At the r2SCAN level, K2La2Ti3O10 (I4/mmm) shows a net magnetic moment μ of 0.00 Bohr magnetons per atom.

According to r2SCAN, IrFe6Ge (R-3m) has a net magnetic moment μ of 2.11 Bohr magnetons per atom.

At the r2SCAN level, Os2ReScB2 (P-62m) shows a net magnetic moment μ of 0.00 Bohr magnetons per atom.

According to HSE06, LuLiSe2 (P2/m) has a net magnetic moment μ of 0.00 Bohr magnetons per atom.

According to r2SCAN, NaKS (P-43m) has a net magnetic moment μ of 0.00 Bohr magnetons per atom.

According to r2SCAN+U+rVV10, MnZn2I6 (P2/c) has a net magnetic moment μ of 0.00 Bohr magnetons per atom.

At the r2SCAN level, AlLi2RbF6 (Immm) shows a net magnetic moment μ of 0.00 Bohr magnetons per atom.

At the r2SCAN level, antifluorite Rb2O (Fm-3m) shows a net magnetic moment μ of 0.00 Bohr magnetons per atom.

At the HSE06 level, AgInW2O8 (silver indium tungstate) (P2/c) shows a net magnetic moment μ of 0.00 Bohr magnetons per atom.

At the r2SCAN+U level, FeCd2OCl5 (P2/m) shows a net magnetic moment μ of 0.00 Bohr magnetons per atom.

According to r2SCAN+U, Ni4La4O11 (C2/c) has a net magnetic moment μ of 0.21 Bohr magnetons per atom.

At the PBE level, Au4P2S6 (P-1) shows a net magnetic moment μ of 0.00 Bohr magnetons per atom.

According to r2SCAN, GaSi3P (Cc) has a net magnetic moment μ of 0.00 Bohr magnetons per atom.

According to LAK, LiNa2P (P63/mmc) has a net magnetic moment μ of 0.00 Bohr magnetons per atom.

According to r2SCAN, Co3MnB (Pm-3m) has a net magnetic moment μ of 1.37 Bohr magnetons per atom.

According to r2SCAN, Na4PbO4 (sodium orthoplumbate) (P-1) has a net magnetic moment μ of 0.00 Bohr magnetons per atom.